DFT results

Calculations on the (01-15) EuZr$_{3}$C$_{2}$N$_{2}$ surface (space group R-3m) with r2SCAN yield a work function of 3.2 eV. With r2SCAN, we obtain for the (13-40) CsMo$_{3}$As$_{3}$ surface (space group P6$_{3}$/m) (remark: perhaps lowered by a distortion) a γ$_{surf}$ of 0.0 J m⁻². With r2SCAN+rVV10, we obtain for a neutral Se vacancy in Ca2TeSe (space group Fd-3m) a change in net magnetic moment per vacancy of 0.00 μB. Calculations on the (11-20) VFe$_{4}$Co$_{3}$ surface (space group R-3m) with r2SCAN yield a γ$_{surf}$ of 2.5 J m⁻².